Simulation summary

- LiCoOSe (R3m): DFT-PBEsol elastic stiffness constant C13 18.13 GPa, elastic stiffness constant C33 50.81 GPa, elastic stiffness constant C44 2.70 GPa, Voigt-Reuss-Hill Poisson ratio ν_VRH 0.339
- NbRuCoAl (P4mm): DFT-PBE elastic stiffness constant C13 146.1 GPa, elastic stiffness constant C33 332.7 GPa, elastic stiffness constant C44 74.08 GPa, Voigt-Reuss-Hill Poisson ratio ν_VRH 0.331, longitudinal sound velocity vl (polycrystalline) 6.052 km s⁻¹, transverse sound velocity vt of the polycrystalline aggregate 3.043 km s⁻¹
- ZnGeN2 (R-3m): DFT-PBEsol elastic stiffness constant C13 94.11 GPa, elastic stiffness constant C33 419.9 GPa, elastic stiffness constant C44 55.79 GPa, Voigt-Reuss-Hill Poisson ratio ν_VRH 0.295, longitudinal sound velocity vl (polycrystalline) 6.970 km s⁻¹, transverse sound velocity vt of the polycrystalline aggregate 3.761 km s⁻¹
- Ag2PbAsI (P3m1): PBE+D3 elastic stiffness constant C13 25.65 GPa, elastic stiffness constant C33 45.68 GPa, elastic stiffness constant C44 3.81 GPa, Voigt-Reuss-Hill Poisson ratio ν_VRH 0.408, longitudinal sound velocity vl (polycrystalline) 2.411 km s⁻¹, transverse sound velocity vt of the polycrystalline aggregate 0.950 km s⁻¹
- RbSr2AsBr2 (P-6m2): DFT-PBEsol elastic stiffness constant C13 11.86 GPa, elastic stiffness constant C33 49.91 GPa, elastic stiffness constant C44 12.99 GPa, Voigt-Reuss-Hill Poisson ratio ν_VRH 0.271, longitudinal sound velocity vl (polycrystalline) 3.288 km s⁻¹, transverse sound velocity vt of the polycrystalline aggregate 1.843 km s⁻¹
- CaMgSeTe (R3m): revPBE+D3(BJ) elastic stiffness constant C13 34.97 GPa, elastic stiffness constant C33 90.80 GPa, elastic stiffness constant C44 41.90 GPa
- InGa2YN4 (P-42m): DFT-PBEsol elastic stiffness constant C13 125.0 GPa, elastic stiffness constant C33 209.2 GPa, elastic stiffness constant C44 60.24 GPa
- TiTaSi2 (P4/mmm): DFT-r2SCAN elastic stiffness constant C13 50.76 GPa, elastic stiffness constant C33 336.4 GPa, elastic stiffness constant C44 26.74 GPa, Voigt-Reuss-Hill Poisson ratio ν_VRH 0.328, longitudinal sound velocity vl (polycrystalline) 5.551 km s⁻¹, transverse sound velocity vt of the polycrystalline aggregate 2.812 km s⁻¹